We ran r²SCAN+rVV10 on the band of the twist of NH2 bonded to two Si (mixed with the Mo-N stretch of N bonded to Mo and Si; Si-N stretch of N bonded to Mo and Si; one mode per cell) at the reacting site after the step N-MoF5* + N2H4 → N-MoF4(NHNH2)* + HF (earlier: MoF6 binds at N-H and loses F as HF; one surface proton had also moved) on β-Si3N4(0001) with 6.0 NH2 and 6.0 NH per nm² (1.5 nm² cell) (remark: such values missed their lab check in r2SCAN+rVV10; the product may have lower forms) and found that its harmonic frequency is 1131 cm⁻¹.
We ran LAK on r²SCAN geometries on an O atom (bonded to 1 In and 2 Ga; 3.89 Å from the defect) at interstitial H (charge -1; as H on metal; nearest metals In at 1.7 Å, Ga at 2.7 Å, In at 2.8 Å, Ga at 2.8 Å and Ga at 3.4 Å) in non-crystalline In-Ga oxide of metal composition In:Ga = 1:1 (remark: such values missed their lab check; a learned potential made the glass; usually not the lowest form at this charge) and found that its nuclear quadrupole coupling constant C_Q of ¹⁷O is 3.72 MHz.
We ran HSE06 on an O vacancy with added 2 F near the interface of orthorhombic Hf0.5Zr0.5O2(100) on amorphous SiO2 (5.7 Å into the amorphous SiO2 from interface 1) (remark: one site in one model; not checked against measurements) and found that its binding energy (positive if bound) relative to 2 separate atoms of interstitial F 5.9 Å into the amorphous SiO2 (Fermi level at the CBM of orthorhombic Hf0.5Zr0.5O2) is 1.77 eV.
When the breakup of surface-bound SiClI into an adsorbed SiI fragment and one chlorine adatom on the scandium/silicon-terminated (010) face of ScSi (c the shortest axis, b the longest) is calculated with rev-vdW-DF2 (remark: this method missed its lab check; the saddle is mainly another motion than the bond's breaking), the reaction barrier measured from the adsorbed reactant is 0.02 eV.
We ran r²SCAN on r²SCAN+rVV10 geometries on one H2 molecule in amorphous-phase ZrSiO₄ (lowest-energy solute site in one amorphous cell, centred 2.79 Å from the nearest atom of the solute-free host, minimum solute–host separation r(H–O) = 2.47 Å) (remark: not checked against measurements; a learned potential made the glass) and found that its energy of solution from the gas phase (negative if energetically favourable) is -0.02 eV.
When a near-interface Si dangling bond with three O back-bonds at SiO₂/Si(001) (3.1 Å into the amorphous SiO2 from interface 1, total charge 0, reaction: Si-Cl + H2O → Si-OH + HCl) is calculated with HSE06 (remark: one path at one site in one model; the top is that of the reactants' approach, before the bond breaks; the reactants have a lower arrangement; not checked against measurements), the forward activation energy is 0.30 eV.
We ran HSE06 ΔSCF on r²SCAN+rVV10 geometries on a Hf atom (bonded to 4 O, and to O of the surface) of intact adsorbed Hf(OiPr)4 on amorphous SiO₂ surface at a coverage of 4.1 OH per nm² (adsorption density 0.34 nm⁻²) (remark: not checked against measurements; one small patch, and a learned potential made the glass; the surface is metastable, as it has a lower form; at best metastable, as a reacted form is lower; less sure for a transition metal in a compound) and found that its core-level Hf 4f7/2 binding-energy shift (relative to Hf bonded to 4 O in gaseous Hf(OiPr)4) is 0.18 eV.
We ran RPBE//rev-vdW-DF2 on the cleavage of adsorbed SiHCl₃ to adsorbed SiHCl₂ plus adsorbed Cl on Ni/Si-terminated NiSi(111) precovered to 1.9 dmap per nm² (1.54 nm² cell, dmap: 1-dimethylamino-2-propoxide) (remark: the layer has a lower arrangement that the search missed; the clean surface was searched harder than the layer; the saddle is mainly another motion than the bond's breaking; the clean surface's cell may differ in width) and found that its change in transition-state energy from the clean surface, with both energies relative to the gas is 0.26 eV.
When Sc_Al at the CSL interface between Al₃Sc(111) and wurtzite AlN(0001̄) with N termination of the AlN (one antisite atom per 1.16 nm², 4:13 coincidence of surface cells, 13.9° rotation, AlN strained by 3.2% and 3.2%) is calculated with RPBE (remark: the same calculation in r2SCAN missed its lab check; an idealized interface, with no sites tried inside the AlN; the conductor would break within itself first; the fracture surfaces are metastable), the Rice–Wang ΔW_sep per antisite atom, antisite on the Al₃Sc fracture surface (negative = embrittling) is 0.36 eV.
When the reaction C2H6* → 2 CH3* on Al/Cu-terminated η2-CuAl(001) (axes b < c < a) is calculated with RPBE//rev-vdW-DF2 (remark: not checked against measurements), the reaction energy at infinite separation of the adsorbed species is -0.38 eV.
We ran HSE06 on r²SCAN geometries on a Ga atom (bonded to 4 O; 2.51 Å from the defect) at interstitial H (charge +1; as a hydroxyl; nearest metals Zn at 2.4 Å, Ga at 2.5 Å, Ga at 2.8 Å, Ga at 2.8 Å and Ga at 2.9 Å) in non-crystalline Ga-Zn oxide of metal composition Ga:Zn = 2:1 (remark: such values missed their lab check; a learned potential made the glass; includes a lasting rearrangement of the glass) and found that its ⁷¹Ga QCC (C_Q) is -14.5 MHz.
When a Cl atom (in CH3AlCl; bonded to Al) of reacted AlMe2Cl (split into CH3AlBrCl (with Br from the slab, with no bond to the surface) and CH3 (on Si)) on Br-covered Si(100)-p(2×1) with all dimers doubly occupied (one Br per dimer Si) (adsorption density 0.85 nm⁻²) is calculated with r²SCAN ΔSCF on r²SCAN+rVV10 geometries (remark: its lab check passed, but had no case like this; other products may be lower), the Cl 2p3/2 core ionization energy (relative to the vacuum level of the surface with no adsorbate, calibrated using one experimental peak) is 204.01 eV.
We ran r2SCAN on an O atom (bonded to 3 In; 3.69 Å from the defect) at interstitial H (charge +1; as a hydroxyl; nearest metals Zn at 2.5 Å, In at 2.7 Å, Zn at 3.0 Å, Zn at 3.1 Å and Ga at 3.4 Å) in a-InGaZnO₄ at a low density of 5.24 g/cm³ (remark: such values missed their lab check; a learned potential made the glass; includes a lasting rearrangement of the glass) and found that its nuclear quadrupole coupling constant C_Q of ¹⁷O is 6.07 MHz and its EFG asymmetry parameter η is 0.12.
When the etch step (*Ge)(*Si)(*SiH)GeF + HF(g) + H2O(g) → (*Si)(*SiH)GeF2 + *GeH + H2O(g) (HF breaking the Ge-Ge back bond, with H2O as the proton's relay) on Si0.5Ge0.5(100)-(2×1), with one H on each dimer atom (at the Ge that starts bonded to F at 1.77, Si at 2.40, Si at 2.47 and Ge at 2.44 Å, whose 2.44 Å bond breaks, 1.22 nm² cell) is calculated with transition-state theory on HSE06-D3(BJ)//r²SCAN+rVV10 (remark: r2SCAN+rVV10 missed its lab check on barriers; one random arrangement of the alloy), the decadic logarithm of the barrier-crossing rate constant in s⁻¹ from the adsorbed state at 25 °C is -17.7, the decadic logarithm of the barrier-crossing rate constant in s⁻¹ from the adsorbed state at 250 °C is -5.3 and the decadic logarithm of the barrier-crossing rate constant in s⁻¹ from the adsorbed state at 600 °C is 1.4.
When a-In-Si-Zn-O (In:Si:Zn = 3:1:2) containing an H_i defect (145-atom model no. 6, EF = E_CBM, chemical potential from ½H₂) is calculated with HSE06 (relaxed in HSE06) (remark: a learned potential made the glass; the activation energy is too high, to judge by measurements on In-Ga-Zn oxides), the combined formation (lowest) and long-range migration energy, E_f + Eb, in the +1 charge state is 0.34 eV.
When an O atom (bonded to 2 In and 2 Zn; 3.26 Å from the defect) at an O vacancy holding one H (charge -1; as H on metal; the missing O was bonded to 1 In and 3 Zn; nearest metals Zn at 1.7 Å, Zn at 1.9 Å, In at 2.1 Å, Zn at 2.6 Å and Zn at 2.9 Å) in amorphous In-Zn oxide (In:Zn = 1:5) is calculated with r2SCAN (remark: such values missed their lab check; a learned potential made the glass; it may ionize in a larger cell; metals trap two of the electrons, and in HSE06 such forms are almost never as stable as charge +1), the nuclear quadrupole coupling constant C_Q of ¹⁷O is 2.87 MHz and the EFG asymmetry parameter η is 0.42.
We ran harmonic transition-state theory on rev-vdW-DF2 on the reaction Mo(C6H6)2* → Mo(cyclo[CCHCHCHCHCH])(C6H6)* + H* on Si-terminated tetragonal MoSi2(112) precovered with 19.4 Mo per nm² (1.65 nm² cell) (remark: this method missed its lab check on clean surfaces' barriers; the surface itself rearranges; an adsorbed state may be short-lived; the barrier may be far too high, as the path may not begin at the reactant's lowest pose; may be too fast, as any rise to the separated fragments isn't counted) and found that its decadic logarithm of the forward rate coefficient in s⁻¹ at 200 °C is -1.8, its decadic logarithm of the forward rate coefficient in s⁻¹ at 300 °C is 0.9 and its decadic logarithm of the forward rate coefficient in s⁻¹ at 400 °C is 2.8.
When a substitutional magnesium dopant paired with a substitutional germanium dopant (Mg_C–Ge_C) in cubic diamond (C) (charge -1, spin 1/2, about Cs symmetry, nucleus: C with 2 C at 1.44 Å, 1 Mg at 1.81 Å and 1 Ge at 2.01 Å, with the most spin) is calculated with r²SCAN on HSE06 geometries, the Voronoi spin population of the atom is 0.404 electrons.
When Ir on In's site in zinc-blende InSb (space group F-43m) (with the pure elements as reservoirs) is calculated with r²SCAN+rVV10 with HSE06 band edges (remark: an unsure finite-size correction; not checked against measurements), the formation energy for EF in the middle of the band gap is 1.99 eV and the equilibrium charge state for a mid-gap Fermi level is 1 e.
When polar orthorhombic (Pca21) Hf0.5Zr0.5O2 with Ge on 3.12% of the cation sites and Ti on 3.12% of the cation sites (stress-free, one quasi-random Hf15Zr15GeTiO64 cell, uniform polarization reversal with the polar and spacer layers swapping roles) is calculated with LDA (remark: not checked against measurements), the ΔE(reversed − initial), same dopant site occupancy is -1.3 meV per formula unit and the ½ΔP on switching, c-axis component is 53.0 μC/cm².
We ran r²SCAN+rVV10 on the band of the antisymmetric deformation of CH3 bonded to C (mixed with the scissor of CH2 bonded to C and Ru; C-C stretch of C bonded to three C and Ru; 6 modes per cell) at the reacting site after the step Ru(dmbd)(CO)3 → Ru(dmbd)(CO)2* + CO (dmbd = 2,3-dimethylbutadiene) on hydroxylated α-Al₂O₃(0001) surface with 15.3 bridging OH groups per nm² (A_cell = 1.4 nm²) (remark: the product may have lower forms) and found that its relative contribution of the named vibration to the band is 57 %.
When the band of the antisymmetric Ru-C stretch of CH2 bonded to C and Ru (2 modes per cell) at the reacting site after the step Ru(dmbd)(CO)3 → Ru(dmbd)(CO)2* + CO* (dmbd = 2,3-dimethylbutadiene) on clean Mo(110) surface (A_cell = 1.1 nm²) is calculated with r²SCAN+rVV10 (remark: the product may have lower forms), the mean bond length ⟨r⟩ of the stretching bonds is 2.224 angstrom, the Cartesian IFC between the bonded atoms in the bond direction is 3.7 eV/Å² and the relative contribution of the named vibration to the band is 20 %.
We ran RPBE//r²SCAN+rVV10 on the ligand transfer Cl* + CF3COOH → CF3COO* + HCl, which hands CF3COO to a top Hf atom (originally bonded to 4 O and 3 Cl) on chlorinated monoclinic HfO2(-111), with 9.2 Cl per nm² (1.31 nm² cell) (remark: r2SCAN+rVV10 missed its lab check on barriers; a far lower form of the product probably exists; a lower path may exist; includes the strain of a crowded layer) and found that its energy barrier of the back reaction from the adsorbed products is 0.77 eV.
We ran r²SCAN+rVV10//rev-vdW-DF2 on H adatom on Ru(101̄5) precovered with 11.8 B atoms per nm² (lateral cell area: 1.35 nm²) (remark: the same calculation in rev-vdW-DF2 missed its lab check on clean surfaces) and found that its formation energy w.r.t. H₂ gas is -0.68 eV and its ΔE_ads relative to the clean surface (positive = weaker adsorption) is 0.07 eV.